First-principles data

According to r2SCAN meta-GGA, an O atom (bonded to 1 In and 2 Ga; 2.70 Å from the defect) at interstitial H (charge -1; as H on metal; nearest metals Ga at 1.8 Å, In at 2.0 Å, In at 2.7 Å, In at 3.1 Å and In at 3.4 Å) in amorphous In-Ga mixed oxide with a molar In-to-Ga ratio of 1:1 (remark: such values missed their lab check; a learned potential made the glass; usually not the lowest form at this charge; includes a lasting rearrangement of the glass) has a NQCC C_Q for ¹⁷O of 5.30 MHz and a η_Q of 0.15.
At the scalar-relativistic r2SCAN level, an isolated pair of neutral Mo and Cd atoms (lowest electronic state found, classical scattering by the repulsive part of the potential, Cd striking Mo at rest, by laboratory energy) (remark: not checked against measurements) shows a nuclear stopping cross section at 217 eV of 554 eV Å², a nuclear stopping cross section at 651 eV of 1040 eV Å², a nuclear stopping cross section at 2172 eV of 1970 eV Å² and a nuclear stopping cross section at 6515 eV of 3220 eV Å².
At the HSE06 on r2SCAN geometries level, a Ga atom (bonded to 5 O; 2.69 Å from the defect) at an O vacancy (charge +2; the missing O was bonded to 1 Ga and 2 Zn; nearest metals Zn at 2.2 Å, Zn at 2.4 Å, Ga at 2.5 Å, Ga at 2.7 Å and Ga at 2.7 Å) in a-InGaZnO4 (cooling rate 270 K/ps) (remark: such values missed their lab check; a learned potential made the glass; includes a lasting rearrangement of the glass) shows a nuclear quadrupole coupling constant C_Q of ⁷¹Ga of 16.9 MHz.
At the CCSD(T)//ωB97X-D3(BJ) level, the gas-phase dissociative electron attachment e⁻ + SiMe2(NCO) → SiMe2⁻ + NCO (remark: not checked against measurements) shows a minimum energy thermochemically required for the reaction at 0 K of 3.60 eV.